Computed values

| formula | case | functional | remark | dissociation energy at 0 K [eV] |
|---|---|---|---|---|
| gas-phase dissociation H2 → H + H | parent molecule: hydrogen | B2GP-PLYP-D3(BJ)//ωB97X-D3(BJ) | not checked against measurements | 4.34 |
| the gas-phase dissociation ZrF2Cl → ZrFCl + F | - | r2SCAN-D4//ωB97X-D3(BJ) | not checked against measurements | 6.89 |
| gas-phase dissociation Hhfac → CF3C(OH)CHCO + CF3 | parent molecule: hexafluoroacetylacetone (enol) | B2GP-PLYP-D3(BJ)//ωB97X-D3(BJ) | not checked against measurements | 3.64 |
| unimolecular decomposition of TaCl4I(g) to TaCl4(g) and I(g) | - | B2GP-PLYP-D3(BJ)//ωB97X-D3(BJ) | not checked against measurements; includes a large, rough spin-orbit shift | 2.40 |
| the gas-phase dissociation SbH → Sb + H | - | r2SCAN-D4//ωB97X-D3(BJ) | not checked against measurements | 2.53 |
| gas-phase dissociation Si(nPr)Cl → SiCl + nPr | - | PBE0-D3(BJ)//ωB97X-D3(BJ) | not checked against measurements | 2.86 |
| gas-phase dissociation TiCl2(NMe2)2 → TiCl2(NMe2) + NMe2 | - | B2GP-PLYP-D3(BJ)//ωB97X-D3(BJ) | not checked against measurements | 3.43 |
| unimolecular decomposition of NH3(g) to NH2(g) and H(g) | - | r2SCAN-D4//ωB97X-D3(BJ) | not checked against measurements | 4.36 |
| the gas-phase dissociation CH2SH → H2CS + H | parent molecule: sulfanylmethyl radical | PBE0-D3(BJ)//ωB97X-D3(BJ) | not checked against measurements | 2.00 |
| the gas-phase dissociation POCl2 → PCl2 + O | - | r2SCAN-D4//ωB97X-D3(BJ) | not checked against measurements | 5.01 |
| gas-phase dissociation Hf(NH2)2(NMe2) → Hf(NH2)2 + NMe2 | - | PBE0-D3(BJ)//ωB97X-D3(BJ) | not checked against measurements; the spin-orbit correction may lower a closed shell slightly too much | 3.85 |
| gas-phase dissociation In(NMe2)2 → In(NMe2) + NMe2 | - | PBE0-D3(BJ)//ωB97X-D3(BJ) | not checked against measurements | 0.59 |